DFT results

crystal & case & theory & remark & result \\
\hline
bare TiN(100) & bis(acetylacetonato)dioxomolybdenum adsorbed, 1.78 nm² cell & transition-state theory on r2SCAN+rVV10 & not checked against measurements; crowded by its periodic images; the adsorbed molecule has a nearly broken bond & molecular desorption activation energy from the local Arrhenius slope at 250 °C 5.48 eV; log₁₀ of the Arrhenius prefactor for desorption of the intact molecule, in s⁻¹, at 250 °C 21.8; lg(k_des/s⁻¹), molecular desorption, T = 150 °C -43.5; lg(k_des/s⁻¹), molecular desorption, T = 250 °C -31.0; lg(k_des/s⁻¹), molecular desorption, T = 350 °C -22.6; lg(k_des/s⁻¹), molecular desorption, T = 450 °C -16.5 \\
hydroxylated (-111) surface of monoclinic HfO₂ with terminal and bridging OH coverages of 2.3 and 2.3 nm⁻², respectively & reaction [C6H6N]* + MoCl5 → Cl* + [C6H6N]MoCl4 at a full inhibitor layer of aniline (bound by aniline + OH* → C6H6N* + H2O; 4.6 per nm²), 10 Pa gas pressure, 1.31 nm² cell & transition-state theory on optB88-vdW//r2SCAN+rVV10 & not checked against measurements; a higher saddle may lie on the way; an unconfirmed saddle; with estimated vibrations & log10 of the net rate per site in s⁻¹ at 250 °C, ignoring competing reactions -27.2; log10 of the net rate per site in s⁻¹ at 400 °C, ignoring competing reactions -21.3; log10 of the net rate per site in s⁻¹ at 550 °C, ignoring competing reactions -17.5 \\
O-precovered Ru(0001) (θ = 0.25 ML, hcp hollows, 2×2 structure) & reaction MoO2Cl2 → MoO2Cl* + Cl* at a full inhibitor layer of aniline (bound by aniline → C6H6N* + ½ H2; 4.0 per nm²), less one molecule per cell,, 10 Pa gas pressure, 1.76 nm² cell & transition-state theory on optB88-vdW//r2SCAN+rVV10 & not checked against measurements; an upper limit; with estimated vibrations & log10 of the net rate per site in s⁻¹ at 250 °C, ignoring competing reactions 4.2; log10 of the net rate per site in s⁻¹ at 400 °C, ignoring competing reactions 3.9; log10 of the net rate per site in s⁻¹ at 550 °C, ignoring competing reactions 1.1 \\
amorphous SiO₂ carrying chemisorbed O-Co(CO)₂* (from CoCp(CO)2 + O-H*, CpH eliminated), 4.1 OH per nm² & reaction Co(CO)2* + H2 → Co(CO)(H2)* + CO, 1.45 nm² of surface per supercell & ωB97M-V//r2SCAN+rVV10 & not checked against measurements; one patch of a glass that a learned potential made; the precursor's own reaction is doubtful; the slab has a lower form & E(adsorbed products) − E(separated reactants) 0.67 eV; reaction energy to the fully separated products, referenced to the separated reactants 0.91 eV; energy of desorption of the volatile product 0.24 eV \\
clean (111) facet of Cu & reaction [C5H4N]* + Ru(chd)(CO)3 → [C5H4N]Ru(chd)(CO)2* + CO (Ru(chd)(CO)3 = tricarbonyl(1,3-cyclohexadiene)ruthenium) at a full inhibitor layer of pyridine (bound by pyridine → C5H4N* + ½ H2; 4.7 per nm²), less one molecule per cell,, 10 Pa gas pressure, 1.48 nm² cell & transition-state theory on optB88-vdW//r2SCAN+rVV10 & not checked against measurements; from a constrained structure, not a true saddle; with estimated vibrations & log10[k(250 °C)/s⁻¹] for the adsorbed precursor state reacting -16.9 \\
W(110) with a (2×1) overlayer of 0.5 ML O in threefold hollow sites & reaction Hf(NMe2)4 → C8H23HfN4* + H* (by C-H scission, on the surface's metal atoms; Hf(NMe2)4 = tetrakis(dimethylamido)hafnium) at a full inhibitor layer of aniline (bound by aniline → C6H6N* + ½ H2; 3.5 per nm²), less one molecule per cell,, 1.70 nm² of surface per supercell & rev-vdW-DF2//r2SCAN+rVV10 & not checked against measurements & TS energy relative to separated reactants -0.46 eV; activation barrier relative to the adsorbed state 0.44 eV; ΔETS, inhibited minus uninhibited surface, each at its best site 1.44 eV \\